Ru(0001)-p(2×2)-O (θ = 1/4, hcp sites), Cl atom (in ClP; bonded to P) of reacted PCl3 (split into ClP (on O and Ru) and 2 × Cl (on Ru)), coverage 0.99 per nm² | r2SCAN+rVV10 (remark: other products may be lower) | internuclear distance of the chlorine-phosphorus bond: 2.04 angstrom | height above the topmost non-hydrogen atom of the adsorbate-free surface: 2.4 angstrom
Mn on Mo's site beside a vacancy of Se in free-standing monolayer 2H-MoSe2 | DFT-HSE06 (remark: such values missed their lab check) | transition level ε(+1/0) measured from the VBM: 0.23 eV | transition level ε(+1/0) measured down from the CBM: 1.74 eV | absolute (+1/0) transition level (vacuum level = 0): -5.49 eV | transition level ε(0/−1) measured from the VBM: 1.30 eV | transition level ε(0/−1) measured down from the CBM: 0.67 eV | absolute (0/-1) transition level (vacuum level = 0): -4.42 eV
3C-SiC (F-43m), interstitial B, charge +3, no free-carrier scattering, 1e20 defects/cm³ | HSE06 (partly with r2SCAN force constants) + T-matrix and Boltzmann transport (remark: the same calculation in r2SCAN missed its lab check on dopants that give free carriers; the defect's scattering is probably a little low; may not be converged in the phonon mesh) | phonon thermal conductivity at 300 K including only the defect's force-constant perturbation and not its mass: 375 W/(m K)
chlorinated monoclinic HfO₂(1̄11) surface at a Cl coverage of 9.2 nm⁻², reaction Hf(acac)2* + 2 Cl* → Hf vacancy + HfCl2(acac)2(g) at a top Hf atom (originally bonded to 4 O and 3 Cl), 1.31 nm² cell | HSE06-D3(BJ)//r2SCAN+rVV10 (remark: not checked against measurements; includes the strain of a crowded layer; may include a rearrangement of the surface) | etch product desorption energy: 2.32 eV
N vacancy close to the Si₃N₄/Al₀.₂₅Ga₀.₇₅N interface for the two polar orientations of Al₀.₂₅Ga₀.₇₅N, 1.4 Å into the amorphous Si3N4 from interface 2, the N face, (000-1), of Al0.25Ga0.75N against Si3N4, at a site bonded to 3 Si, Fermi level at the VBM of Al0.25Ga0.75N, against N2 molecules | HISS (remark: one site in one model; not converged with the cell's size; not checked against measurements) | defect formation energy in charge state -1: 6.45 eV
O-vacancy defect in a-In-Ga-Zn-O of metal composition In:Ga:Zn = 2:1:3 (atomic), Fermi level at the conduction band minimum, against ½O2 | DFT-r2SCAN (remark: a learned potential made the glass; not checked against measurements) | standard deviation among samples of the sum E_f(most stable site) + long-range Em, charge +2: 0.26 eV
adlayer of CoCp on Si-terminated CoSi2(111), 1.49 nm² cell | optB88-vdW//rev-vdW-DF2 (remark: not checked against measurements) | mean formation energy per adsorbate at 4.7 per nm², against Co(s), CH₄(g) and H₂(g): 5.53 eV
amorphous multicomponent oxide with In, Ga and Zn cations in a mole ratio of 5:1:3, Zn atom (bonded to 4 O at 1.93 to 2.04 Å) (the lower in coupling of 2 such), defect-free, quenched sample 3 | DFT-r2SCAN (remark: such values missed their lab check; a learned potential made the glass) | QCC C_Q for Zn-67: -12.3 MHz | EFG tensor asymmetry: 0.84
the gas-phase reaction B(nPr)3 → BH(nPr)2 + propene | CCSD(T)//ωB97M-V (remark: the same calculation in ωB97M-V missed its lab check) | single-step enthalpy barrier at 298 K: 120.8 kJ/mol
reaction SiN(C(CH3)(NCH3))(CH3)* → Me-amd* + Si* on Si-terminated NiSi2(111), Me-amd: N,N'-dimethylacetamidinate | harmonic transition-state theory on r2SCAN+rVV10//rev-vdW-DF2 (remark: the same calculation in rev-vdW-DF2 missed its lab check on barriers) | log10 of the rate constant of the forward reaction in s⁻¹ at 200 °C: 5.3 | log10 of the rate constant of the forward reaction in s⁻¹ at 300 °C: 6.8 | log10 of the rate constant of the forward reaction in s⁻¹ at 400 °C: 7.8 | 300 °C reverse rate constant per site at unit coverages, log10(k/s⁻¹): 4.4
NiSi (Pnma), isolated 1.84 nm thick (010) slab, 11 atomic layers, with 3.5 H atoms/nm² adsorbed in an ordered layer on the top face, 300 K, current along [001] | DFT-r2SCAN (remark: not checked against measurements) | ballistic Landauer conductance per width: 8.28 G₀/nm | conductance per unit cross-section in the ballistic limit: 0.350 ×10¹⁵ S/m² | ratio of ballistic conductance per cross-sectional area to that of the bulk: 0.696 | CRTA conductivity divided by the bulk value at identical τ: 0.403 | ballistic conductance normalised by that of the bare film for the same transport direction: 0.795
sinoite (Si₂ON₂), substitutional Fe on the Si site | DD-RSH-CAM (remark: less sure for a partly filled d or f shell; the carriers may be the host's own; a charge may not be stable; the host's gap may be too wide; this method missed its lab check) | transition level ε(+2/+1) measured from the VBM: 0.42 eV | transition level ε(+2/+1) measured down from the CBM: 7.69 eV
aqueous [FeBr(H₂O)₅]²⁺ ion, octahedral, sextet | ωB97M-V/SMD//B3LYP-D4 with no outer waters | partial charge on Fe from IAO population analysis: 1.86 e | partial charge of the coordinated bromine atom in the intrinsic atomic orbital basis: -0.55 e | IAO group charge averaged over the water ligands: 0.14 e | partial charge on the most positive H atom from intrinsic atomic orbital analysis: 0.452 e | unpaired spin population on the Fe atom: 4.31
amorphous ternary oxide containing indium and zinc in a mole ratio of 1 to 5, Zn atom (bonded to 4 O at 1.96 to 2.04 Å), defect-free, quenched sample 1 | DFT-r2SCAN (remark: such values missed their lab check; a learned potential made the glass) | QCC C_Q for Zn-67: 25.3 MHz | EFG tensor asymmetry: 0.44
ZrSiO₄ in the amorphous state, reaction Zr-O + H2O → Zr-OH + H-O of one molecule with one Zr-O bond, at one 2.02 Å bond picked for a low product, with the attacked Zr bonded to 6 O, and the leaving O to 3 Zr at angles of 92° and 159° to the bond | PBE0-D3(BJ) on r2SCAN+rVV10 geometries (remark: barely checked against measurements; a learned potential made the glass; other bonds change too; probably about 0.2 eV too low, to judge by coupled cluster on molecules; the search is unsure in glasses with a metal; the attacked bond doesn't fully break; a higher saddle may lie on the way) | relative TS energy ΔETS (w.r.t. the gas-phase reactant and guest-free glass): 0.70 eV
an isolated pair of neutral Ga and Sn atoms, lowest electronic state found, positive if the Sn end is positive | scalar-relativistic r2SCAN | electric dipole moment μ(r = 0.7 Å): -4.14 D | electric dipole moment μ(r = 0.8 Å): -1.47 D | electric dipole moment μ(r = 0.9 Å): -0.41 D | electric dipole moment μ(r = 1 Å): 0.01 D | electric dipole moment μ(r = 1.1 Å): 0.02 D | electric dipole moment μ(r = 1.2 Å): 0.02 D